{"compound": "AlCu₅Zn₂(100)", "space_group": "I4/mmm, tetragonal", "system": "slab thickness = 9.3 Å", "method": "HSE06", "remark": "doubtful", "average DOS within approximately ±0.2 eV of the Fermi level [states/eV per atom]": 0.207}